We ran DFT (r2SCAN) on Pd$_{5}$Cu$_{4}$Ga [P4/mmm] and found that its elastic constant C$_{11}$ is 195 GPa, its elastic constant C$_{12}$ is 169 GPa, its elastic constant C$_{13}$ is 154 GPa, its elastic constant C$_{33}$ is 215 GPa, its elastic constant C$_{44}$ is 95.4 GPa and its elastic constant C$_{66}$ is 100 GPa.